DFT results

r²SCAN+rVV10 run on Na3BiPu2Te6 (C2/m) finished: m*h,b = 1.6 m_e, m* of holes at 9° from the normal to (001) = 3.3 m_e, hole effective mass at 9° from the a axis = 4.8 m_e
r²SCAN run on LaCeSi3 (Cmcm) finished: magnetic moment = 0.00 μB per atom
r²SCAN run on Ti2Al (Cmcm) finished: elastic stiffness constant C11 = 167 GPa, elastic stiffness constant C12 = 78.1 GPa, elastic stiffness constant C13 = 63.9 GPa, elastic stiffness constant C22 = 210 GPa, elastic stiffness constant C23 = 48.6 GPa, elastic stiffness constant C33 = 231 GPa
r²SCAN+rVV10 run on EuInCl3 (Cmcm) finished: EFG Vzz (Eu) = 6.46 ×10²¹ V/m², europium electric field gradient (EFG) asymmetry parameter = 0.40, absolute value of the nuclear quadrupole coupling constant of europium = 141 MHz, highest-frequency Eu NQR line = 41.1 MHz, EFG Vzz (In) = 1.61 ×10²¹ V/m², indium electric field gradient (EFG) asymmetry parameter = 0.39
r²SCAN run on Sr7In3O2 (Cmmm) finished: inverse volume compressibility = 40.1 GPa
r²SCAN run on LaBi6O4(PO4)4 (P-1) finished: dE_g/dP = -5.2 meV/GPa, calculated derivative of the band gap with respect to ln V = 0.36 eV, calculated dE_g^dir/d ln V = -0.38 eV, inverse volume compressibility = 70.0 GPa
r²SCAN+rVV10 run on Rb2MgNp2Se6 (C2/m) finished: EFG Vzz (Rb) = -4.95 ×10²¹ V/m², rubidium electric field gradient (EFG) asymmetry parameter = 0.03, absolute value of the nuclear quadrupole coupling constant of rubidium = 16.0 MHz, highest-frequency Rb NQR line = 7.99 MHz, EFG Vzz (Mg) = -0.178 ×10²¹ V/m², magnesium electric field gradient (EFG) asymmetry parameter = 0.32
r²SCAN+U+rVV10 run on CuFeCl4 (P-42c) finished: atomic volume = 23.4 Å^3/atom